First-principles data

At the HSE level, a phosphorus–germanium defect pair (P_Si–Ge_Si) in α-quartz SiO2 (P3221) (charge 0, spin 1/2, about C1 symmetry, nucleus: O with 1 Si at 1.60 Å and 1 Ge at 1.78 Å, 1.78 Å from the atom with the most spin, the lower in isotropic coupling's size of 2 such) (remark: this charge is never the stable one) shows a N_p↑ − N_p↓ in the atom's PAW sphere of 0.033 electrons.